Task: estimate the r2SCAN result for a Zn atom (bonded to 5 O; to 4 O without the defect; 3.97 Å from the defect) at interstitial H (charge -1; as a hydroxyl; nearest metals Zn at 2.4 Å, In at 2.4 Å, In at 2.8 Å, Zn at 3.0 Å and In at 3.0 Å) in a-In-Zn-O (cation ratio In:Zn = 1:2) (remark: such values missed their lab check; a learned potential made the glass; it may ionize in a larger cell; metals trap two of the electrons, and in HSE06 such forms are almost never as stable as charge +1; the sign means little, as η is near 1).
Answer: C_Q (e²qQ/h) of ⁶⁷Zn 20.7 MHz and η (EFG) 0.92

Task: estimate the rev-vdW-DF2//r2SCAN+rVV10 result for the reaction N-H* + MoOF4 → N-MoF4(OH)* on AlN(0001) with three NH$_2$ and one NH$_3$ per four surface Al atoms (1.00 nm² of surface per supercell) (remark: not checked against measurements; other bonds change too; the polar slab has an unscreened field).
Answer: reaction energy from the separated reactants to the adsorbed products, with the surface annealed -0.96 eV

Task: estimate the r2SCAN+rVV10 result for a vacuum-separated HfO$_2$ (110) slab containing 7 cation layers and constructed from the monoclinic structure (space group P21/c) (nothing adsorbed on either face) (remark: not checked against measurements).
Answer: average Bader charge on the cations of cation plane 1, counting from the surface of higher vacuum energy 2.57 e, average Bader charge on the cations of cation plane 2, counting from the surface of higher vacuum energy 2.64 e, average Bader charge on the cations of cation plane 3, counting from the surface of higher vacuum energy 2.66 e, average Bader charge on the cations of cation plane 4, counting from the surface of higher vacuum energy 2.65 e, average Bader charge on the cations of cation plane 5, counting from the surface of higher vacuum energy 2.65 e and average Bader charge on the cations of cation plane 6, counting from the surface of higher vacuum energy 2.64 e

Q: What does rev-vdW-DF2//r2SCAN+rVV10 give for the reaction Ge-H* + SiH2Cl2 → Ge-SiH2Cl* + HCl on Si$_{0.5}$Ge$_{0.5}$(100)-(2×1):H (1 H per dimer atom) (1.22 nm² of surface per supercell) (remark: not checked against measurements; one random arrangement of the alloy)?
A: The reaction energy from the separated reactants to the adsorbed products is 0.29 eV, the overall reaction energy, separated reactants to separated products is 0.44 eV and the desorption energy of the gaseous by-product is 0.15 eV.

Task: estimate the RPBE//rev-vdW-DF2 result for the reaction cyclo[C(CH2CH3)(SiH)CHCHCHCH]* → (EtCp)* + SiH* on Si-terminated IrSi(011) (axes b < a < c) (remark: not checked against measurements).
Answer: ΔE$_r$ (each adsorbed species calculated separately) -0.13 eV

Q: What does r2SCAN give for Be on Si's site in alpha-quartz SiO2 (P3221) (charge -2, C2 symmetry, atom: the defect's Be, with 4 O as neighbours)?
A: The highest local vibrational mode (LVM) frequency with only this atom allowed to move is 694 1/cm, the single-atom vibrational frequency along the axis of intermediate stiffness with all other atoms frozen is 654 1/cm and the ν̃_E (softest axis, all other atoms fixed) is 646 1/cm.

Task: estimate the r2SCAN + T-matrix and Boltzmann transport result for Pt on Si's site in beta-Si3N4 (P63/m) (charge -4, Pt relaxed off the site, no free-carrier scattering, 1e20 defects/cm³, averaged over directions) (remark: this method missed its lab check on dopants that give free carriers; this method makes the pure crystal's conductivity far too high).
Answer: lattice thermal conductivity κ$_L$ at room temperature in the mass-only approximation for defect scattering 66.5 W m⁻¹ K⁻¹

Q: What does RPBE//rev-vdW-DF2 give for the splitting of Mo(acac)2 adsorbed on Mo(321) into surface-bound Mo(CH$_3$C(O)CHC(CH$_2$)O)(acac) and one H adatom (acac: acetylacetonate) (remark: the top lies below the separated reactants or products)?
A: The reaction barrier measured from the adsorbed reactant is -0.40 eV.

Task: estimate the r2SCAN+rVV10 result for the etch step *AlF2 + HCl(g) → *AlF2-Cl + H (on 1 O) (HCl splitting its H-Cl bond) on amorphous Al$_2$O$_3$ with a surface F coverage of 7.2 nm⁻² (initial bond lengths of the site's one Al: Al–F 1.65 and 1.72 Å, Al–O 1.79 and 1.82 Å, 1.11 nm² surface cell) (remark: one patch of a glass that a learned potential made; one site of one small amorphous model; the surface is metastable, as it has a lower form; charges from the smooth valence density).
Answer: total Bader charge of the gas-derived atoms at the transition state -0.05 e and overall Bader (AIM) charge on the atoms of gas-phase origin with the products adsorbed on the surface -0.10 e

Task: estimate the r2SCAN result for InGaZnO4 (R3m) with Hf on 6.25% of the In sites (7.7×10²⁰ cm⁻³) (crystal with Ga and Zn in separate layers, periodic array of neutral dopants, at the undoped r2SCAN lattice, site symmetry 3m) (remark: not checked against measurements; another form is close in energy, and other methods may prefer it).
Answer: eigenstrain along the c axis 0.121 %, lattice strain ε$_{⊥c}$ for an unconstrained cell 0.079 %, lattice strain Δa/a$_0$ normalised by the number of dopant atoms per unit volume 1.21 Å3 and calculated E$_g$(strained) − E$_g$(unstrained) for the dopant-induced lattice strain alone -0.011 eV

Task: estimate the r2SCAN-D4//ωB97X-D3(BJ) result for the gas-phase dissociative ionization e⁻ + SiMe(SiH3) → SiMe⁺ + SiH3 + 2 e⁻ (remark: not checked against measurements).
Answer: 0 K thermochemical threshold energy 9.57 eV

Q: What does ωB97M-V/SMD//B3LYP-D4 give for Ge-Si bond breaking by F⁻(aq) in SiGe modeled as a Ge(OH)$_3$-SiH$_3$ cluster (3 added explicit waters, c(etchant) = 1 mol/L, along the associative path) (remark: this method missed its lab check)?
A: The electronic energy change from the isolated reactants to the product complex is -76.0 kJ/mol.

Q: What does r2SCAN give for an O atom (bonded to 2 In and 1 Ga; to 2 In, 1 Ga and 1 Zn without the defect; 2.70 Å from the defect) at an O vacancy holding two H (charge 0; as two H on metals; the missing O was bonded to 2 Ga and 1 Zn; nearest metals Ga at 1.9 Å, Zn at 1.9 Å, Ga at 2.2 Å, Ga at 2.8 Å and In at 3.6 Å) in amorphous In-Ga-Zn oxide (In:Ga:Zn = 2:1:1) (remark: not checked against measurements; a learned potential made the glass; includes a lasting rearrangement of the glass; with the core hole its sign may differ)?
A: The O 1s BE shift (initial state only) vs. mean O BE of the defect-free film is 0.11 eV and the O 1s binding energy shift without final-state effects, relative to the same atom in the absence of the defect is -0.15 eV.

Q: What does r2SCAN give for an O atom (bonded to 1 In, 2 Ga and 1 Zn; 2.49 Å from the defect) at an O vacancy (charge 0; the missing O was bonded to 1 Ga and 3 Zn; nearest metals Zn at 1.5 Å, Zn at 1.6 Å, Zn at 1.6 Å, Ga at 2.7 Å and In at 3.5 Å) in amorphous In-Ga-Zn oxide (In:Ga:Zn = 1:2:1) (remark: not checked against measurements; a learned potential made the glass; with the core hole its sign may differ)?
A: The O 1s BE shift (initial state only) vs. mean O BE of the defect-free film is 0.09 eV and the O 1s binding energy shift without final-state effects, relative to the same atom in the absence of the defect is 0.48 eV.

Q: What does rev-vdW-DF2 give for the reaction Ni(iPr-dad)2(g) + 2 SiH3N(CH3)2(g) → NiSi2(s) + 4 CH3C(CH2)NH2(g) + 2 CH3NCH2(g) + 2 C2H4(g) + 2 H2(g) (iPr-dad: 1,4-diisopropyl-1,4-diazabutadiene) (remark: this method missed its lab check, putting depositions too far uphill)?
A: The ΔE$_{el}$ for the reaction is 3.46 eV, the free energy change of the reaction at 200 °C, 1 bar of each gas is -2.35 eV, the free energy change of the reaction at 300 °C, 1 bar of each gas is -3.47 eV and the free energy change of the reaction at 400 °C, 1 bar of each gas is -4.60 eV.

Q: What does DD-RSH-CAM give for interstitial Li in HfZrO4 (P-1) (an ordered alloy)?
A: The minimum Li–O interatomic distance in charge state +1 is 1.78 Å and the minimum Li–O interatomic distance in charge state 0 is 1.82 Å.

Task: estimate the r2SCAN result for an O atom (bonded to 3 In and 1 Ga; 2.92 Å from the defect) at an O vacancy holding two H (charge 0; as two H on metals; the missing O was bonded to 1 In and 2 Ga; nearest metals Ga at 1.9 Å, Ga at 2.0 Å, In at 2.2 Å, In at 3.2 Å and Ga at 3.2 Å) in a-In-Ga-O (cation ratio In:Ga = 1:1) (remark: such values missed their lab check; a learned potential made the glass).
Answer: oxygen-17 quadrupolar coupling C_Q 2.79 MHz and η (EFG) 0.41

Task: estimate the optB88-vdW//rev-vdW-DF2 result for the bond scission of adsorbed BCl$_3$ that gives BCl$_2$* and Cl* on copper (111) (remark: not checked against measurements).
Answer: ΔE$_r$ (each adsorbed species calculated separately) -0.28 eV

Task: estimate the rev-vdW-DF2 result for substitutional C at a site 2.2 Å below the Ta(110) surface (off-site relaxation of C) (remark: metastable, as a structure with a displaced host atom lies over 1 eV lower).
Answer: C height above the topmost atoms of the clean surface -1.28 Å, C displacement from the ideal lattice site 1.51 Å, shortest d(C–Ta) 2.10 Å, C Bader charge -1.61 e and maximal displacement magnitude among host atoms 0.43 Å

Q: What does B2GP-PLYP-D3(BJ)//ωB97X-D3(BJ) give for the gas-phase ion-pair formation e⁻ + GeH2(iPr) → GeH(iPr)⁺ + H⁻ + e⁻ (remark: not checked against measurements)?
A: The 0 K thermochemical threshold energy is 9.74 eV.

Task: estimate the HSE06 result for an Si2=N• dangling bond near the Si$_3$N$_4$/polar GaN interfaces (depth 3.3 Å in a-Si$_3$N$_4$ from interface 1 with the Ga face (0001) of GaN) (remark: one site in one model; one charge is only metastable; the glass itself may hold the carrier; this method missed its lab check; includes rebonding).
Answer: ΔQ (+1/0) 5.3 amu^½ Å

Task: estimate the PBE0-D3(BJ) on r2SCAN+rVV10 geometries result for the reaction Hf-N + NH3 → Hf-NH2 + H-N of one molecule with one Hf-N bond in a-Hf$_2$Si$_2$O$_5$N$_2$ (at the bond with the lowest TS energy found) (remark: barely checked against measurements; a learned potential made the glass; probably about 0.2 eV too low, to judge by coupled cluster on molecules; the search is unsure in glasses with a metal; the attacked bond doesn't fully break; a higher saddle may lie on the way; includes the molecule's move from another atom, where it may react more easily).
Answer: barrier to reaction from the molecule's energetically most favourable state beside the bond 1.17 eV

Q: What does harmonic transition-state theory on RPBE//rev-vdW-DF2 give for the SiBr$_2$Cl(a) → SiBr$_2$(a) + Cl(a) step on the C49-TiSi$_2$(021) slab terminated by Si (bulk cell with a < c < b) (remark: the saddle has no imaginary mode on a rigid slab; the barrier may be too low, as DFT didn't follow the whole path)?
A: The log10(k$_f$/s⁻¹) at 200 °C is 6.1, the log10(k$_f$/s⁻¹) at 300 °C is 7.2, the log10(k$_f$/s⁻¹) at 400 °C is 8.0 and the log₁₀(k_−1/s⁻¹), reverse step, per site with θ = 1 for each reacting adsorbate, T = 300 °C is 2.7.

Q: What does detailed balance with unit sticking on rev-vdW-DF2 give for CH$_3$CHCH$_2$ adsorbate on Al-terminated γ-TiAl (110) (remark: this method missed its lab check on binding energies)?
A: The log10(k$_d$/s⁻¹) for desorption at 200 °C is 12.0, the log10(k$_d$/s⁻¹) for desorption at 300 °C is 12.6 and the log10(k$_d$/s⁻¹) for desorption at 400 °C is 12.9.